Calculated properties

krypton (Kr) [#194]; rVV10; hole effective mass (harmonic mean over directions) 1.773 m0
Cd2As3I [C2/c], +2% biaxial strain in the (010) plane; HSE06@PBE; theoretical direct gap Eg,dir 1.723 eV
CrPd2O6 [C2/m], spins ferromagnetic; r²SCAN+rVV10; formation energy -0.98 eV/atom
ZnCd5STe5 [#156]; r²SCAN+SOC; formation energy -0.57 eV/atom